Computed values

Q: What does DD-PBE0 on HSE06 geometries give for nitrogen incorporated on the oxygen sublattice paired with scandium incorporated on the hafnium sublattice in m-hafnium oxide (charge +1, spin 1/2, on the O site with 3 Hf at a mean 2.08 Å, about C1 symmetry, nucleus: Hf with 7 O at 2.07 to 2.26 Å, 3.1 Å from the atom with the most spin) (remark: the isotropic part lacks core polarization)?
A: The A$_{iso}$(¹⁷⁷Hf) is 18.7 MHz and the ¹⁷⁷Hf anisotropic hyperfine parameter b (A∥ = a + 2b) is 1.56 MHz.

Q: What does r²SCAN on HSE06 geometries give for aluminum incorporated on the zirconium sublattice paired with tantalum incorporated on the hafnium sublattice in ordered Hf$_{0.5}$Zr$_{0.5}$O$_2$ (#7) (polar orthorhombic phase, Hf and Zr in alternate (001) planes, charge -1, spin 1/2, about C1 symmetry, nucleus: Hf with 7 O at 2.04 to 2.25 Å, 3.49 Å from the atom with the most spin) (remark: hardly checked against measurements for such a metal; the isotropic part lacks core polarization)?
A: The A$_{iso}$(¹⁷⁷Hf) is 17.5 MHz and the ¹⁷⁷Hf anisotropic hyperfine parameter b (A∥ = a + 2b) is 0.39 MHz.

Task: estimate the PBEsol on HSE06 geometries result for fluorine incorporated on the oxygen sublattice paired with a hafnium vacancy defect in zircon-type hafnium silicate (charge 0, spin 1/2, about C1 symmetry, nucleus: Hf with 8 O at 2.11 to 2.27 Å, 4.59 Å from the atom with the most spin) (remark: this charge is never the stable one; the isotropic part lacks core polarization).
Answer: A$_{iso}$(¹⁷⁷Hf) -1.74 MHz and ¹⁷⁷Hf anisotropic hyperfine parameter b (A∥ = a + 2b) -0.08 MHz